the reaction CH2C(C)C(C)CHO* + O* → CH2C(C)C(C)CO* + OH* on Ru(0001) was studied in harmonic transition-state theory on RPBE//rev-vdW-DF2, where its log10 of the forward rate constant in s⁻¹ at 200 °C, per site at unit coverages equals -4.0, its log10 of the forward rate constant in s⁻¹ at 300 °C, per site at unit coverages equals -1.0, its log10 of the forward rate constant in s⁻¹ at 400 °C, per site at unit coverages equals 1.2 and its log10(k_rev/s⁻¹) at 300 °C, per site at unit coverages equals 2.9.
Mo(CH₂CHCH₂)* + O* -> Mo(CH₂CCH₂)* + OH* on Mo (111) was studied in harmonic transition-state theory on rev-vdW-DF2 (remark: this method missed its lab check on barriers), where its log10 of the forward rate constant in s⁻¹ at 200 °C, per site at unit coverages equals 0.9, its log10 of the forward rate constant in s⁻¹ at 300 °C, per site at unit coverages equals 3.0, its log10 of the forward rate constant in s⁻¹ at 400 °C, per site at unit coverages equals 4.4 and its log10(k_rev/s⁻¹) at 300 °C, per site at unit coverages equals 7.8.